Computed values

According to r²SCAN+rVV10, one H2 molecule on free-standing graphene with a six-atom hole (one ring) (in the physisorbed state) (remark: the molecule can also react with the sheet) has a largest shift in position of a sheet atom of 0.01 Å, a total spin magnetic moment of 0.00 μ_B, a size of the largest atomic moment that opposes the main one (in its PAW sphere) of 0.58 μB and a size of the largest atomic moment (in its PAW sphere) of 0.58 μB.